a-Al2O3 with a surface OH coverage of 7.2 per nm², reaction Zr(NMe2)4 → Zr(NMe2)3* + NMe2* (Zr(NMe2)4 = tetrakis(dimethylamido)zirconium), 1.11 nm² cell, gas at 10 Pa
functional: transition-state theory on ωB97M-V//r2SCAN+rVV10
remark: r2SCAN+rVV10 missed its lab check on sticking probabilities; crowded by its periodic images; includes a surface proton's move; one patch of a glass that a learned potential made; other bonds change too; the saddle may be that of another motion; the slab has a lower form; with estimated vibrations
decadic logarithm of the rate coefficient in s⁻¹ for reaction out of the adsorbed state at 250 °C: 0.7

vacancy of Te beside a vacancy of Te across the layer in free-standing monolayer 2H-WTe2
functional: HSE06
remark: such values missed their lab check
(0/1−) thermodynamic transition level above the valence band edge: 1.33 eV
(0/1−) thermodynamic transition level below the conduction band edge: 0.20 eV
charge-state transition energy E(0/-1) on the absolute vacuum scale: -3.67 eV

ordered Hf0.5Zr0.5O2 (No. 7), vacancy-Si pair (v_{O}–Si_{Hf}), polar orthorhombic phase, Hf and Zr in alternate (001) planes, charge -2, on the O site with 2 Hf at 2.04 to 2.13 Å and 1 Zr at 2.17 Å, atom: Si with 2 O at 1.73 to 1.74 Å, 1 Zr at 2.81 Å and 1 Hf at 2.89 Å, part of the defect
functional: HSE06 ΔSCF on r2SCAN geometries
remark: such values missed their lab check; the frozen core may make Si's shifts 10 to 20% too large
Si 2p BE shift referenced to the silicon-on-hafnium defect with charge 0: -3.35 eV

MeSH adsorbed on β-Si3N4(0001) with 6.0 F and 6.0 NH per nm², coverage 0.67 per nm², intact
functional: r2SCAN+rVV10
substrate deformation energy E_def,sub: 0.03 eV
ΔE_def of the adsorbate: 0.00 eV
interaction term of the adsorption energy, with adsorbate and surface in their deformed geometries: -0.48 eV
non-local dispersion part of the adsorption energy: -0.20 eV
ΔZPE of adsorption: 0.04 eV
highest-frequency harmonic mode of the adsorbate: 3146 cm^-1

bare Si(100) p(2×2) surface with tilted dimers, N atom (bonded to 2 C and Si) of intact adsorbed SiH3(NiPr2), coverage 0.85 per nm²
functional: r2SCAN+rVV10
remark: at best metastable, as a reacted form is lower
bond distance R(N–C): 1.48 angstrom
bond distance R(N–Si): 1.69 angstrom
height h above the top non-H atom of the adsorbate-free slab: 3.2 angstrom

gaseous Ta(OEt), name: ethoxotantalum
functional: ωB97M-V//ωB97X-D3(BJ)
remark: the singlet is spin-contaminated, so the true gap is probably about twice this
triplet-to-singlet electronic energy change: 0.37 eV

monoclinic zirconia (No. 14), Mg-C pair (Mg_{Zr}–C_{O}), charge +4, at a 3-fold site of O, C1 symmetry, local vibrational mode: the 2nd highest of 3
functional: r²SCAN
remark: its lab check passed, but had no case like this
Δω_harm (¹²C→¹³C at defect C): -39.3 cm^-1

normal O site near the interface of an amorphous Al2O3 film on amorphous InGaZnO4, 3.8 Å into the amorphous InGaZnO4 from interface 1, total charge +1, reaction: O-H → H on another O, sought towards the channel's middle
functional: r²SCAN
remark: one path at one site in one model; not checked against measurements
activation energy of the reverse reaction: 1.22 eV

unimolecular decomposition of GaF2I(g) to GaF2(g) and I(g)
functional: CCSD(T)//ωB97X-D3(BJ)
remark: not checked against measurements
BDE(0 K): 2.95 eV

c-CeO2(111) (fluorite, Fm-3m, free-standing slab, 5 cation layers), bare
functional: one-shot HSE06 on r2SCAN+rVV10 orbitals and geometries
remark: this method missed its lab check; the k-mesh can miss a band edge
mean bulk-based ionization potential (IP) of the top and bottom surfaces: 7.21 eV

pair of bare Cu(100) and, as its reference, amorphous SiO2 with 4.1 OH/nm², initial uptake of HfCl4 after the inhibitor (dimethylamino)trimethylsilane (100 Pa; a full layer wherever it stays), precursor at 10 Pa
functional: transition-state theory on optB88-vdW//r2SCAN+rVV10 (no better than guessing on published processes)
remark: r2SCAN+rVV10 missed its lab check on sticking probabilities; first steps on ideal surfaces, not a film's selectivity; one patch of a glass that a learned potential made; the limits are for a further step that takes 1 s or no time; the slab has a lower form; this approach missed its lab check on selectivity; uptake on Cu(100) is rough; uptake on SiO2 may be too high
lower estimate of log10 of the relative uptake rate, Cu(100) vs. SiO2, at T = 150 °C: 6.8
lower estimate of log10 of the relative uptake rate, Cu(100) vs. SiO2, at T = 250 °C: 3.4
log10(uptake rate on Cu(100) / uptake rate on SiO2) at 150 °C, upper limit: 12.7
log10(uptake rate on Cu(100) / uptake rate on SiO2) at 250 °C, upper limit: 11.2

a polycrystalline fcc Au interconnect line with no liner, trench twice as deep as wide, 295 K, diffuse walls, grains as long as the conductor is wide
functional: r2SCAN + a Boltzmann-Landauer line model
remark: not checked against measurements; some of the line model's inputs missed their lab checks; the functionals differ widely on the bulk resistivity; the grain boundaries' resistance may not be converged; the grain boundaries' resistance may depend on the cell
resistivity added by grain-boundary scattering (10 nm wide trench): 2.42 μΩ cm
resistivity added by grain-boundary scattering (20 nm wide trench): 1.21 μΩ cm

pristine Ru(0001), reaction [C5H9O2]* + HfCl4 → Cl* + [C5H9O2]HfCl3* at a full inhibitor layer of pivalic acid (bound by tBuCOOH → C5H9O2* + ½ H2; 3.8 per nm²), 1.57 nm² cell
functional: r2SCAN+rVV10
remark: not checked against measurements; the top may be a constrained point on the way into the layer
energy of the transition state with respect to the separated reactants: 0.43 eV

Ga in place of one Mo atom in the top plane of the Mo(111) surface
functional: rev-vdW-DF2
remark: this method missed its lab check on pure metals
substitution energy E_sub with GaH3 gas minus 3/2 H2 as the Ga reservoir and solid Mo as the Mo reservoir: -2.97 eV
energy change on moving the impurity to this site from an equivalent site 5.2 Å below the surface: -1.82 eV

alpha-quartz SiO2 (P3221), P on O's site
functional: HSE06
remark: the host's gap may be too narrow; not checked against measurements
(3+/2+) thermodynamic transition level above the valence band edge: 1.12 eV
(3+/2+) thermodynamic transition level below the conduction band edge: 6.70 eV
(2+/1+) thermodynamic transition level above the valence band edge: 1.93 eV
(2+/1+) thermodynamic transition level below the conduction band edge: 5.89 eV
(1+/0) thermodynamic transition level above the valence band edge: 2.26 eV
(1+/0) thermodynamic transition level below the conduction band edge: 5.56 eV

Ta (Im-3m), Pd on Ta's site
functional: RPBE
remark: the same calculation in PBEsol missed its lab check
one third of the trace of the isotropic elastic dipole tensor, Tr(P)/3 (positive if the defect expands the lattice): -4.2 eV

the reaction MoCl4(g) + 6 SiH2Cl2(g) → MoSi2(s) + 4 SiCl4(g) + 6 H2(g)
functional: rev-vdW-DF2
remark: this method missed its lab check, putting depositions too far uphill
reaction energy from total electronic energies: -4.43 eV
reaction free energy at 200 °C with each gas at 1 bar: -5.27 eV
reaction free energy at 300 °C with each gas at 1 bar: -5.40 eV
reaction free energy at 400 °C with each gas at 1 bar: -5.54 eV

amorphous In-Ga oxide (In:Ga = 1:1), O atom (bonded to 3 In and 1 Ga; to 2 In and 1 Ga without the defect; 3.51 Å from the defect) at interstitial H (charge +1; as a hydroxyl; nearest metals Ga at 2.4 Å, In at 2.7 Å, Ga at 2.8 Å, In at 2.9 Å and In at 3.1 Å)
functional: r²SCAN
remark: such values missed their lab check; a learned potential made the glass; includes a lasting rearrangement of the glass
NQCC C_Q for ¹⁷O: 2.60 MHz
asymmetry ηQ of the quadrupole coupling tensor: 0.23

IGZO (No. 10), Zn-Zn pair (Zn_{Ga}–Zn_{Ga}), Ga and Zn ordered in rows, charge +1, spin 3/2, about Cs symmetry, nucleus: Zn with 5 O at 1.96 to 2.07 Å, part of the defect, 2.0 Å from the atom with the most spin
functional: r2SCAN on HSE06 geometries
remark: the isotropic part lacks core polarization
⁶⁷Zn Fermi contact parameter a: -17.6 MHz
⁶⁷Zn dipolar hyperfine coupling T (A∥ = a_iso + 2T): 2.50 MHz

amorphous TiO2 with 4.1 OH per nm², reaction [C2H5O]* + Hf(NMe2)4 → NMe2* + [C2H5O]Hf(NMe2)3 (Hf(NMe2)4 = tetrakis(dimethylamido)hafnium) at a full inhibitor layer of ethanol (bound by EtOH + OH* → C2H5O* + H2O; 4.1 per nm²), 1.46 nm² cell, gas at 10 Pa
functional: transition-state theory on HSE06-D3(BJ)//r2SCAN+rVV10
remark: not checked against measurements; no saddle was found; one patch of a glass that a learned potential made; the products lie above the transition state; with estimated vibrations
log10 of the reaction probability at 250 °C: -0.3

an extra Pb atom in amorphous InGaZnO4, charge +2, Fermi level at mid-gap, mean over cells' lowest sites
functional: DD-PBE0 on r2SCAN geometries
remark: not checked against measurements; a learned potential made the glass
solution energy relative to a free Pb atom: -4.84 eV

free-standing (101) slab of tetragonal (P42/nmc) Hf0.5Zr0.5O2 with 6 cation layers, indexed on a 3.6 × 3.6 × 5.2 Å cell, Hf and Zr in alternate planes, bare, doped with 1 Si for Hf per 45 Å² cell, dopants in the outermost cation layer
functional: r2SCAN+rVV10
remark: this method missed its lab check; the doped film is only metastable
Si segregation energy relative to the slab centre (negative if favourable): -0.068 eV per Si

copper dialuminide (No. 140), interstitial F diffusion
functional: r2SCAN+rVV10 on rescaled r2SCAN geometries
remark: not checked against measurements
migration barrier for 3D diffusion without ZPE correction: 1.41 eV
activation energy for three-dimensional migration including r2SCAN zero-point energy: 1.39 eV

gas-phase dissociation MoCp2(OMe)2⁻ (rearranged) → MoCp2(OMe)⁻ + OCH3
functional: ωB97M-V//ωB97X-D3(BJ)
remark: not checked against measurements; a ground state's spin is unsure
0 K dissociation energy: 2.30 eV